{"compound": "the reaction Ir(C2H4)2(acac)* + O* → Ir(C2H4)2* + CH3C(O)2CHC(CH3)O* on Ir(211) precovered with 7.7 O per nm²", "system": "1.82 nm² cell, acac: acetylacetonate", "method": "RPBE//rev-vdW-DF2", "remark": "the barrier may be too high, as the path starts above the reactants' lowest state; the path may rise further; only an estimate, as no saddle converged", "activation barrier from the separately adsorbed reactants [eV]": 3.85}
{"compound": "surface reaction MoF6(ads) + Zn(ads) → MoF5(ads) + ZnF(ads) on Mo(110) bearing 14.3 preadsorbed Zn per nm²", "system": "cell cross-section 1.12 nm^2", "method": "r2SCAN+rVV10//rev-vdW-DF2", "remark": "the same calculation in rev-vdW-DF2 missed its lab check on clean surfaces' barriers; the barrier may be too low, as DFT didn't follow the whole path; DFT didn't follow the whole path", "activation barrier from the separately adsorbed reactants [eV]": 0.03}
{"compound": "the reaction RuCl2(CO)3* + H* → RuCl(CO)3* + HCl* on Al-terminated RuAl(100) precovered with 13.0 H per nm²", "system": "1.07 nm² cell", "method": "rev-vdW-DF2", "remark": "this method missed its lab check on clean surfaces' barriers; the layer rearranges into a higher form than its reference, and a lower one may exist; it may split as it lands; only an estimate, as no saddle converged", "activation barrier from the separately adsorbed reactants [eV]": 2.35}
{"compound": "Al(N(CH3)2)3(ads) + ZrI4(ads) → Al(N(CH3)2)3I(ads) + ZrI3(ads) on Al-terminated D0₂₃-ZrAl3(110)", "method": "optB88-vdW//rev-vdW-DF2", "remark": "the same calculation in rev-vdW-DF2 missed its lab check; a lower path, on which other bonds change too, may exist", "activation barrier from the separately adsorbed reactants [eV]": 1.44}
{"compound": "reaction cod* + O* → cyclo[CH2CH2CHCHCH2CHCHCH]* + OH* on Rh(100)", "system": "cod: 1,5-cyclooctadiene", "method": "rev-vdW-DF2", "remark": "this method missed its lab check; a lower path, on which other bonds change too, may exist", "activation barrier from the separately adsorbed reactants [eV]": 1.18}
{"compound": "reaction of adsorbed H2 with adsorbed Br to give adsorbed HBr and adsorbed H on the (100) surface of HfN terminated by both Hf and N", "method": "RPBE//rev-vdW-DF2", "remark": "a lower path, on which other bonds change too, may exist; freeing the products takes more than this barrier; the path's real top is probably higher; probably too high; only an estimate, as no saddle converged; a reactant or product has no intact minimum", "activation barrier from the separately adsorbed reactants [eV]": 1.96}
{"compound": "reaction Ru(CH2CHCHCH2)(PhEt)* + O* → Ru(cyclo[C(CHCH3)CHCHCHCHCH])(CH2CHCHCH2)* + OH* on Ru(0001) precovered with 7.5 O per nm²", "system": "1.59 nm² cell, PhEt: ethylbenzene", "method": "r2SCAN+rVV10//rev-vdW-DF2", "remark": "the same calculation in rev-vdW-DF2 missed its lab check on clean surfaces' barriers; an adsorbate's ring lies on the surface, and has nearly left its metal; an adsorbed state may be short-lived; the barrier may be far too high, as the path may not begin at the reactant's lowest pose; the barrier may be too low, as DFT didn't follow the whole path", "activation barrier from the separately adsorbed reactants [eV]": 1.20}
{"compound": "reaction Al(CH3)* + H* → Al* + CH4* on Al/Cu-terminated η2-CuAl(001) (axes b < c < a)", "method": "optB88-vdW//rev-vdW-DF2", "remark": "the same calculation in rev-vdW-DF2 missed its lab check; a lower minimum lies just before the saddle", "activation barrier from the separately adsorbed reactants [eV]": 1.50}
{"compound": "the reaction Ti(CH3)Cl3* + H* → TiCl3* + CH4* on Si/Ti-terminated Ti5Si3(0001)", "method": "r2SCAN+rVV10//rev-vdW-DF2", "remark": "the same calculation in rev-vdW-DF2 missed its lab check; run without spin, with rev-vdW-DF2's change with spin added; the program warned about an electronic state; a much lower path may exist", "activation barrier from the separately adsorbed reactants [eV]": 2.12}
{"compound": "reaction of adsorbed Si2H6 with adsorbed fluorine to form adsorbed SiH3SiH2 and adsorbed HF on Mo/Si-terminated tetragonal MoSi2(110)", "method": "rev-vdW-DF2", "remark": "this method missed its lab check; an adsorbate has partly split", "activation barrier from the separately adsorbed reactants [eV]": 1.02}